{"compound": "alpha′-Ag3In", "space_group": "Pm-3m, No. 221", "system": "neutral vacant Ag site (Va_{Ag}), Ag-rich", "method": "r2SCAN", "defect formation enthalpy ΔHf [eV]": 0.51}
{"compound": "CuAu-ordered Ga0.5Al0.5N", "system": "neutral vacant Al site (Va_{Al}), Al-rich", "method": "r2SCAN", "defect formation enthalpy ΔHf [eV]": 9.39}
{"compound": "Be2Ge2As3P", "space_group": "C2, No. 5", "system": "neutral vacant Ge site (Va_{Ge}), Ge-rich", "method": "r2SCAN", "remark": "ends as As on Ge's site beside a vacancy of As", "defect formation enthalpy ΔHf [eV]": 2.28}
{"compound": "TeSeO4", "space_group": "Cc, No. 9", "system": "neutral vacant O site (Va_{O}), under O-rich growth conditions, 4a site at x = 0.31, y = 0.11, z = 0.31", "method": "r2SCAN", "defect formation enthalpy ΔHf [eV]": 2.22}
{"compound": "Ir3Si5", "space_group": "P2_1/c, No. 14", "system": "neutral vacant Si site (Va_{Si}), lattice site 4e, (x, y, z) = (0.35, 0.56, 0.51), at the Si-rich chemical potential", "method": "r2SCAN", "defect formation enthalpy ΔHf [eV]": 2.63}
{"compound": "TeSe2", "space_group": "C2, No. 5", "system": "neutral vacant Te site (Va_{Te}), Te-rich", "method": "r2SCAN+rVV10", "remark": "ends as Se on Te's site beside a vacancy of Se", "defect formation enthalpy ΔHf [eV]": 1.40}
{"compound": "ordered Hg0.5Cd0.5S", "space_group": "P-4m2, No. 115", "system": "neutral vacant S site (Va_{S}), S-rich", "method": "r2SCAN+rVV10", "defect formation enthalpy ΔHf [eV]": 1.94}
{"compound": "Ba2ZnO3", "space_group": "C2/c", "system": "neutral Zn vacancy, Zn-rich", "method": "r2SCAN", "defect formation enthalpy ΔHf [eV]": 5.27}
{"compound": "beta-As2Te3", "space_group": "R-3m, No. 166", "system": "neutral vacant As site (Va_{As}), As-rich", "method": "r2SCAN+rVV10", "defect formation enthalpy ΔHf [eV]": 0.72}
{"compound": "BaSr2GaO4F", "space_group": "I4/mcm", "system": "neutral Ba vacancy, Ba-rich", "method": "r2SCAN", "defect formation enthalpy ΔHf [eV]": 8.91}
{"compound": "columbite-type MgV2O6", "space_group": "Pbcn, No. 60", "system": "neutral vacant vanadium site (Va_{V}), V-rich", "method": "r2SCAN", "defect formation enthalpy ΔHf [eV]": 12.16}
{"compound": "PtS", "space_group": "P4_2/m, No. 84", "system": "neutral vacant S site (Va_{S}), S-rich", "method": "r2SCAN", "defect formation enthalpy ΔHf [eV]": 4.01}
{"compound": "chopinite Mg3(PO4)2", "system": "neutral vacant Mg site (Va_{Mg}), under Mg-rich growth conditions, 2a site at x = 0, y = 0, z = 0", "method": "r2SCAN", "defect formation enthalpy ΔHf [eV]": 9.69}
{"compound": "BaSe2", "space_group": "C2/c", "system": "neutral Ba vacancy, Ba-rich", "method": "r2SCAN+rVV10", "defect formation enthalpy ΔHf [eV]": 6.74}
{"compound": "Sm3Ir2Si2", "space_group": "Cmcm, No. 63", "system": "neutral vacant Sm site (Va_{Sm}), Wyckoff position 8f (0, 0.27, 0.6), in the Sm-rich limit", "method": "r2SCAN", "defect formation enthalpy ΔHf [eV]": 3.34}
{"compound": "BaAg2", "space_group": "P6/mmm", "system": "neutral Ag vacancy, Ag-rich", "method": "r2SCAN", "defect formation enthalpy ΔHf [eV]": 0.65}
{"compound": "FeIr3", "space_group": "Pm-3m, No. 221", "system": "neutral vacant Fe site (Va_{Fe}), Fe-rich", "method": "r2SCAN", "defect formation enthalpy ΔHf [eV]": 2.57}
{"compound": "A15 Zr3Au", "space_group": "Pm-3n, No. 223", "system": "neutral vacant Au site (Va_{Au}), Au-rich", "method": "r2SCAN", "defect formation enthalpy ΔHf [eV]": 4.41}
{"compound": "BaMgF4", "space_group": "Cmc2_1, No. 36", "system": "neutral vacant Ba site (Va_{Ba}), Ba-rich", "method": "r2SCAN", "defect formation enthalpy ΔHf [eV]": 15.04}
{"compound": "Cd2Zn2TeSe3", "space_group": "C2", "system": "neutral Zn vacancy, Zn-rich", "method": "r2SCAN+rVV10", "defect formation enthalpy ΔHf [eV]": 3.27}
{"compound": "orthorhombic Ba2SiO4", "space_group": "Pnma, No. 62", "system": "neutral vacant Ba site (Va_{Ba}), Ba-rich chemical potential, lattice site 4c, frac. coords. [0.34, 0.25, 0.92]", "method": "r2SCAN", "defect formation enthalpy ΔHf [eV]": 9.28}
{"compound": "stannite-type Cu2CdSnS4", "system": "neutral vacant S site (Va_{S}), S-rich", "method": "r2SCAN", "defect formation enthalpy ΔHf [eV]": 1.78}
{"compound": "LaRh3Si2", "space_group": "Imma", "system": "neutral Rh vacancy, site 4c at 0.25 0.25 0.25, Rh-rich", "method": "r2SCAN", "defect formation enthalpy ΔHf [eV]": 2.44}
{"compound": "cubic Laves phase ScNi2", "system": "neutral vacant Sc site (Va_{Sc}), Sc-rich", "method": "r2SCAN", "defect formation enthalpy ΔHf [eV]": 1.61}